Computed values

DFT-r2SCAN gives FeRuIr [Amm2] a largest atomic magnetic moment of 2.98 Bohr magnetons and an energy of the lowest non-ferromagnetic order relative to the ferromagnetic state of -127 meV per magnetic atom.

DFT-r2SCAN gives Cs3Cr3Hg4Sb5 [Amm2] a largest atomic magnetic moment of 3.05 Bohr magnetons, a volume magnetization μ_0M of 0.00 T, a Fermi-level spin polarization magnitude of 0.0 % and an energy of the lowest non-ferromagnetic order relative to the ferromagnetic state of -147 meV per magnetic atom.

r2SCAN+rVV10 gives ReTcBr8 [Pc] a largest atomic magnetic moment of 1.85 Bohr magnetons and a volume magnetization μ_0M of 0.00 T.

DFT-r2SCAN predicts that Ni2CuAl [Fm-3m] has a largest atomic magnetic moment of 0.17 Bohr magnetons, a volume magnetization μ_0M of 0.08 T, a Fermi-level spin polarization magnitude of 12 % and an energy of the lowest non-ferromagnetic order relative to the ferromagnetic state of 1 meV per magnetic atom.